First-principles data

When an isolated In atom adsorbed on the bare (10-10) facet of wurtzite ZnO is calculated with transition-state theory on PBEsol with r2SCAN+rVV10's prefactor (remark: the same calculation in r2SCAN+rVV10 missed its lab check on barriers), the adatom hop rate per path along the second-easiest diffusion direction at 25 °C is 6.1e-07 s⁻¹, the adatom hop rate per path along the second-easiest diffusion direction at 100 °C is 0.0033 s⁻¹, the adatom hop rate per path along the second-easiest diffusion direction at 250 °C is 59 s⁻¹ and the adatom hop rate per path along the second-easiest diffusion direction at 400 °C is 14000 s⁻¹. We ran transition-state theory on rev-vdW-DF2 with r2SCAN+rVV10's prefactor on a single S adatom on bare AlN(10-10) (remark: the same calculation in r2SCAN+rVV10 missed its lab check on barriers; assumes that the spin changes freely along the path) and found that its adatom hop rate per path along the second-easiest diffusion direction at 25 °C is 2.7e-15 s⁻¹, its adatom hop rate per path along the second-easiest diffusion direction at 100 °C is 1.2e-09 s⁻¹, its adatom hop rate per path along the second-easiest diffusion direction at 250 °C is 0.0031 s⁻¹ and its adatom hop rate per path along the second-easiest diffusion direction at 400 °C is 11 s⁻¹. We ran transition-state theory on HSE06//r2SCAN+rVV10 with r2SCAN+rVV10's prefactor on a single Au adatom on bare InAs(110) (remark: the same calculation in r2SCAN+rVV10 missed its lab check on barriers; the adatom is metastable, as it's lower once it enters or rearranges the surface; the saddle lies beneath the surface; the program warned about an electronic state; the prefactor is assumed, and may be tenfold off) and found that its adatom hop rate per path along the second-easiest diffusion direction at 25 °C is 1.7e-06 s⁻¹, its adatom hop rate per path along the second-easiest diffusion direction at 100 °C is 0.0064 s⁻¹, its adatom hop rate per path along the second-easiest diffusion direction at 250 °C is 79 s⁻¹ and its adatom hop rate per path along the second-easiest diffusion direction at 400 °C is 15000 s⁻¹. We ran transition-state theory on HSE06//r2SCAN+rVV10 with r2SCAN+rVV10's prefactor on Zn/m-HfO₂(-111) (single adatom, clean surface) (remark: the same calculation in r2SCAN+rVV10 missed its lab check on barriers; only a scale, as the barrier is under 3 kT) and found that its adatom hop rate per path along the second-easiest diffusion direction at 250 °C is 2.3e+12 s⁻¹ and its adatom hop rate per path along the second-easiest diffusion direction at 400 °C is 3.9e+12 s⁻¹. When an isolated Sn atom on 2×1-reconstructed Si(100) with each dimer atom capped by one Cl is calculated with transition-state theory on HSE06//r2SCAN+rVV10 with r2SCAN+rVV10's prefactor (remark: the same calculation in r2SCAN+rVV10 missed its lab check on barriers; the adatom is metastable, as it's lower once it enters or rearranges the surface; may depend on the cell and k-mesh), the adatom hop rate per path along the second-easiest diffusion direction at 25 °C is 0.31 s⁻¹, the adatom hop rate per path along the second-easiest diffusion direction at 100 °C is 110 s⁻¹, the adatom hop rate per path along the second-easiest diffusion direction at 250 °C is 92000 s⁻¹ and the adatom hop rate per path along the second-easiest diffusion direction at 400 °C is 3.8e+06 s⁻¹. We ran transition-state theory on PBEsol with r2SCAN+rVV10's prefactor on a single Co adatom on bare rutile TiO2(110) (remark: the same calculation in r2SCAN+rVV10 missed its lab check on barriers; the adatom is metastable, as it's lower once it enters or rearranges the surface; depends on the slab's thickness) and found that its adatom hop rate per path along the second-easiest diffusion direction at 25 °C is 9.9e-06 s⁻¹, its adatom hop rate per path along the second-easiest diffusion direction at 100 °C is 0.040 s⁻¹, its adatom hop rate per path along the second-easiest diffusion direction at 250 °C is 510 s⁻¹ and its adatom hop rate per path along the second-easiest diffusion direction at 400 °C is 97000 s⁻¹. We ran transition-state theory on RPBE with rev-vdW-DF2's prefactor on a Ge adatom on bare RuAl(110) (remark: the same calculation in r2SCAN+rVV10 missed its lab check on barriers) and found that its adatom hop rate per path along the second-easiest diffusion direction at 25 °C is 0.0062 s⁻¹, its adatom hop rate per path along the second-easiest diffusion direction at 100 °C is 6.7 s⁻¹, its adatom hop rate per path along the second-easiest diffusion direction at 250 °C is 19000 s⁻¹ and its adatom hop rate per path along the second-easiest diffusion direction at 400 °C is 1.6e+06 s⁻¹. When an individual Pd atom on the (100) surface of W is calculated with transition-state theory on RPBE with r2SCAN+rVV10's prefactor (remark: the same calculation in r2SCAN+rVV10 missed its lab check on barriers), the adatom hop rate per path along the second-easiest diffusion direction at 25 °C is 21 s⁻¹, the adatom hop rate per path along the second-easiest diffusion direction at 100 °C is 3400 s⁻¹, the adatom hop rate per path along the second-easiest diffusion direction at 250 °C is 1.1e+06 s⁻¹ and the adatom hop rate per path along the second-easiest diffusion direction at 400 °C is 2.7e+07 s⁻¹. When a single Ge atom on bare low-quartz SiO₂(0001) whose surface is closed by siloxane bridges is calculated with transition-state theory on PBEsol with r2SCAN+rVV10's prefactor (remark: the same calculation in r2SCAN+rVV10 missed its lab check on barriers; the prefactor is assumed, and may be tenfold off), the adatom hop rate per path along the second-easiest diffusion direction at 25 °C is 9.9e+08 s⁻¹, the adatom hop rate per path along the second-easiest diffusion direction at 100 °C is 4.9e+09 s⁻¹, the adatom hop rate per path along the second-easiest diffusion direction at 250 °C is 3e+10 s⁻¹ and the adatom hop rate per path along the second-easiest diffusion direction at 400 °C is 8.1e+10 s⁻¹. When a single Cu adatom on Ag(110) is calculated with transition-state theory on r2SCAN+rVV10 (remark: this method missed its lab check on barriers), the adatom hop rate per path along the second-easiest diffusion direction at 25 °C is 1.8e-09 s⁻¹, the adatom hop rate per path along the second-easiest diffusion direction at 100 °C is 3.3e-05 s⁻¹, the adatom hop rate per path along the second-easiest diffusion direction at 250 °C is 2.4 s⁻¹ and the adatom hop rate per path along the second-easiest diffusion direction at 400 °C is 1200 s⁻¹. When a Ge adatom on bare GaAs(110) is calculated with transition-state theory on PBEsol with r2SCAN+rVV10's prefactor (remark: the same calculation in r2SCAN+rVV10 missed its lab check on barriers), the adatom hop rate per path along the second-easiest diffusion direction at 25 °C is 0.00042 s⁻¹, the adatom hop rate per path along the second-easiest diffusion direction at 100 °C is 0.60 s⁻¹, the adatom hop rate per path along the second-easiest diffusion direction at 250 °C is 2300 s⁻¹ and the adatom hop rate per path along the second-easiest diffusion direction at 400 °C is 230000 s⁻¹. We ran transition-state theory on RPBE with r2SCAN+rVV10's prefactor on a single Re adatom on Cu(110) (remark: the same calculation in r2SCAN+rVV10 missed its lab check on barriers; the adatom is metastable, as it's lower once it enters or rearranges the surface; functionals disagree on its spin) and found that its adatom hop rate per path along the second-easiest diffusion direction at 25 °C is 1.7e-13 s⁻¹, its adatom hop rate per path along the second-easiest diffusion direction at 100 °C is 2.1e-08 s⁻¹, its adatom hop rate per path along the second-easiest diffusion direction at 250 °C is 0.013 s⁻¹ and its adatom hop rate per path along the second-easiest diffusion direction at 400 °C is 21 s⁻¹.